{"compound": "amorphous InGaZnO4 of low density (5.53 g/cm³)", "system": "O atom (bonded to 2 In, 1 Ga and 1 Zn; 3.60 Å from the defect) at interstitial H (charge +1; as a hydroxyl; nearest metals Zn at 2.3 Å, Zn at 2.4 Å, In at 2.5 Å, Ga at 2.7 Å and Ga at 3.4 Å)", "method": "DFT-r2SCAN", "remark": "not checked against measurements; a learned potential made the glass; without the cell's charged background, about 0.2 eV higher per unit of positive charge; with the core hole its sign may differ", "initial-state chemical shift of the O 1s binding energy from its mean in the defect-free film [eV]": 0.80, "initial-state chemical shift of the O 1s XPS binding energy from the same atom's defect-free value [eV]": 0.47}